DFT results

Calculations on gaseous Si(OH)(OEt)2 (name: diethoxo(hydroxo)silicon) with binary-encounter-Bethe (BEB) theory on Hartree-Fock orbitals with an ωB97M-V threshold (remark: not checked against measurements) yield a 50 eV total electron ionisation (EI) cross-section of 16.0 Å², a 70 eV total electron ionisation (EI) cross-section of 17.5 Å², a 100 eV total electron ionisation (EI) cross-section of 17.5 Å², a 200 eV total electron ionisation (EI) cross-section of 14.3 Å², a 500 eV total electron ionisation (EI) cross-section of 8.63 Å² and a 1000 eV total electron ionisation (EI) cross-section of 5.28 Å².
Calculations on gaseous ZrCl(NMe2)2 (name: chlorobis(dimethylamido)zirconium) with binary-encounter-Bethe (BEB) theory on Hartree-Fock orbitals with an ωB97M-V threshold (remark: not checked against measurements; Hartree-Fock's electronic state may differ from DFT's) yield a 50 eV total electron ionisation (EI) cross-section of 21.8 Å², a 70 eV total electron ionisation (EI) cross-section of 23.1 Å², a 100 eV total electron ionisation (EI) cross-section of 22.4 Å², a 200 eV total electron ionisation (EI) cross-section of 17.7 Å², a 500 eV total electron ionisation (EI) cross-section of 10.4 Å² and a 1000 eV total electron ionisation (EI) cross-section of 6.28 Å².
Calculations on gaseous PEt2 (name: diethylphosphorus) with binary-encounter-Bethe (BEB) theory on Hartree-Fock orbitals with an ωB97M-V threshold (remark: not checked against measurements) yield a 50 eV total electron ionisation (EI) cross-section of 14.3 Å², a 70 eV total electron ionisation (EI) cross-section of 14.9 Å², a 100 eV total electron ionisation (EI) cross-section of 14.2 Å², a 200 eV total electron ionisation (EI) cross-section of 11.0 Å², a 500 eV total electron ionisation (EI) cross-section of 6.32 Å² and a 1000 eV total electron ionisation (EI) cross-section of 3.80 Å².
Calculations on gaseous TiCp(NH2)2 (name: diamido(cyclopentadienyl)titanium) with binary-encounter-Bethe (BEB) theory on Hartree-Fock orbitals with an ωB97M-V threshold (remark: not checked against measurements; Hartree-Fock's electronic state may differ from DFT's) yield a 50 eV total electron ionisation (EI) cross-section of 20.3 Å², a 70 eV total electron ionisation (EI) cross-section of 21.2 Å², a 100 eV total electron ionisation (EI) cross-section of 20.5 Å², a 200 eV total electron ionisation (EI) cross-section of 16.2 Å², a 500 eV total electron ionisation (EI) cross-section of 9.53 Å² and a 1000 eV total electron ionisation (EI) cross-section of 5.78 Å².
With binary-encounter-Bethe (BEB) theory on Hartree-Fock orbitals with an ωB97M-V threshold, we obtain for gaseous Ti(OtBu)2 (name: bis(tert-butoxo)titanium) (remark: not checked against measurements; Hartree-Fock's electronic state may differ from DFT's) a 50 eV total electron ionisation (EI) cross-section of 25.3 Å², a 70 eV total electron ionisation (EI) cross-section of 27.3 Å², a 100 eV total electron ionisation (EI) cross-section of 27.0 Å², a 200 eV total electron ionisation (EI) cross-section of 21.9 Å², a 500 eV total electron ionisation (EI) cross-section of 13.1 Å² and a 1000 eV total electron ionisation (EI) cross-section of 7.97 Å².
Calculations on gaseous AlMe(OtBu) (name: (tert-butoxo)(methyl)aluminium) with binary-encounter-Bethe (BEB) theory on Hartree-Fock orbitals with an ωB97M-V threshold (remark: not checked against measurements) yield a 50 eV total electron ionisation (EI) cross-section of 17.0 Å², a 70 eV total electron ionisation (EI) cross-section of 18.0 Å², a 100 eV total electron ionisation (EI) cross-section of 17.5 Å², a 200 eV total electron ionisation (EI) cross-section of 13.8 Å², a 500 eV total electron ionisation (EI) cross-section of 8.05 Å² and a 1000 eV total electron ionisation (EI) cross-section of 4.87 Å².
Calculations on gaseous LuBr (name: lutetium monobromide) with binary-encounter-Bethe (BEB) theory on Hartree-Fock orbitals with an ωB97M-V threshold (remark: not checked against measurements; Hartree-Fock's electronic state may differ from DFT's) yield a 50 eV total electron ionisation (EI) cross-section of 9.15 Å², a 70 eV total electron ionisation (EI) cross-section of 9.05 Å², a 100 eV total electron ionisation (EI) cross-section of 8.43 Å², a 200 eV total electron ionisation (EI) cross-section of 6.48 Å², a 500 eV total electron ionisation (EI) cross-section of 3.95 Å² and a 1000 eV total electron ionisation (EI) cross-section of 2.54 Å².
With binary-encounter-Bethe (BEB) theory on Hartree-Fock orbitals with an ωB97M-V threshold, we obtain for gaseous GeEt3 (name: triethylgermanium) (remark: not checked against measurements) a 50 eV total electron ionisation (EI) cross-section of 19.6 Å², a 70 eV total electron ionisation (EI) cross-section of 20.5 Å², a 100 eV total electron ionisation (EI) cross-section of 19.6 Å², a 200 eV total electron ionisation (EI) cross-section of 15.2 Å², a 500 eV total electron ionisation (EI) cross-section of 8.77 Å² and a 1000 eV total electron ionisation (EI) cross-section of 5.27 Å².
With binary-encounter-Bethe (BEB) theory on Hartree-Fock orbitals with an ωB97M-V threshold, we obtain for gaseous CoCp (name: (cyclopentadienyl)cobalt) (remark: not checked against measurements; Hartree-Fock's electronic state may differ from DFT's) a 50 eV total electron ionisation (EI) cross-section of 13.4 Å², a 70 eV total electron ionisation (EI) cross-section of 14.4 Å², a 100 eV total electron ionisation (EI) cross-section of 14.3 Å², a 200 eV total electron ionisation (EI) cross-section of 12.0 Å², a 500 eV total electron ionisation (EI) cross-section of 7.44 Å² and a 1000 eV total electron ionisation (EI) cross-section of 4.64 Å².
Calculations on gaseous Ir(NMe2)2 (name: bis(dimethylamido)iridium) with binary-encounter-Bethe (BEB) theory on Hartree-Fock orbitals with an ωB97M-V threshold (remark: not checked against measurements; its ionization threshold is unsure; Hartree-Fock's electronic state may differ from DFT's) yield a 50 eV total electron ionisation (EI) cross-section of 20.4 Å², a 70 eV total electron ionisation (EI) cross-section of 21.6 Å², a 100 eV total electron ionisation (EI) cross-section of 21.1 Å², a 200 eV total electron ionisation (EI) cross-section of 16.9 Å², a 500 eV total electron ionisation (EI) cross-section of 10.0 Å² and a 1000 eV total electron ionisation (EI) cross-section of 6.09 Å².
With binary-encounter-Bethe (BEB) theory on Hartree-Fock orbitals with an ωB97M-V threshold, we obtain for gaseous AlH(NEtMe2) (name: (ethyldimethylamine)hydridoaluminium) (remark: not checked against measurements) a 50 eV total electron ionisation (EI) cross-section of 16.8 Å², a 70 eV total electron ionisation (EI) cross-section of 17.2 Å², a 100 eV total electron ionisation (EI) cross-section of 16.3 Å², a 200 eV total electron ionisation (EI) cross-section of 12.5 Å², a 500 eV total electron ionisation (EI) cross-section of 7.20 Å² and a 1000 eV total electron ionisation (EI) cross-section of 4.32 Å².
Calculations on gaseous ZrBr3 (name: zirconium tribromide) with binary-encounter-Bethe (BEB) theory on Hartree-Fock orbitals with an ωB97M-V threshold (remark: not checked against measurements; Hartree-Fock's electronic state may differ from DFT's) yield a 50 eV total electron ionisation (EI) cross-section of 15.3 Å², a 70 eV total electron ionisation (EI) cross-section of 15.6 Å², a 100 eV total electron ionisation (EI) cross-section of 14.7 Å², a 200 eV total electron ionisation (EI) cross-section of 11.1 Å², a 500 eV total electron ionisation (EI) cross-section of 6.26 Å² and a 1000 eV total electron ionisation (EI) cross-section of 3.74 Å².
Calculations on gaseous TiBr (name: titanium monobromide) with binary-encounter-Bethe (BEB) theory on Hartree-Fock orbitals with an ωB97M-V threshold (remark: not checked against measurements; Hartree-Fock's electronic state may differ from DFT's) yield a 50 eV total electron ionisation (EI) cross-section of 8.64 Å², a 70 eV total electron ionisation (EI) cross-section of 8.55 Å², a 100 eV total electron ionisation (EI) cross-section of 7.94 Å², a 200 eV total electron ionisation (EI) cross-section of 6.00 Å², a 500 eV total electron ionisation (EI) cross-section of 3.43 Å² and a 1000 eV total electron ionisation (EI) cross-section of 2.06 Å².
Calculations on gaseous InH(OEt) (name: ethoxohydridoindium) with binary-encounter-Bethe (BEB) theory on Hartree-Fock orbitals with an ωB97M-V threshold (remark: not checked against measurements) yield a 50 eV total electron ionisation (EI) cross-section of 10.5 Å², a 70 eV total electron ionisation (EI) cross-section of 11.3 Å², a 100 eV total electron ionisation (EI) cross-section of 11.2 Å², a 200 eV total electron ionisation (EI) cross-section of 9.21 Å², a 500 eV total electron ionisation (EI) cross-section of 5.63 Å² and a 1000 eV total electron ionisation (EI) cross-section of 3.48 Å².
Calculations on gaseous Ni(CO)2(SMe2) (name: dicarbonyl(dimethyl sulfide)nickel) with binary-encounter-Bethe (BEB) theory on Hartree-Fock orbitals with an ωB97M-V threshold (remark: not checked against measurements; its ionization threshold is unsure; Hartree-Fock's electronic state may differ from DFT's) yield a 50 eV total electron ionisation (EI) cross-section of 14.5 Å², a 70 eV total electron ionisation (EI) cross-section of 16.3 Å², a 100 eV total electron ionisation (EI) cross-section of 16.7 Å², a 200 eV total electron ionisation (EI) cross-section of 14.5 Å², a 500 eV total electron ionisation (EI) cross-section of 9.32 Å² and a 1000 eV total electron ionisation (EI) cross-section of 5.89 Å².
With binary-encounter-Bethe (BEB) theory on Hartree-Fock orbitals with an ωB97M-V threshold, we obtain for gaseous SnH3(NiPr2) (name: (diisopropylamido)trihydridotin) (remark: not checked against measurements) a 50 eV total electron ionisation (EI) cross-section of 21.8 Å², a 70 eV total electron ionisation (EI) cross-section of 23.0 Å², a 100 eV total electron ionisation (EI) cross-section of 22.2 Å², a 200 eV total electron ionisation (EI) cross-section of 17.4 Å², a 500 eV total electron ionisation (EI) cross-section of 10.1 Å² and a 1000 eV total electron ionisation (EI) cross-section of 6.07 Å².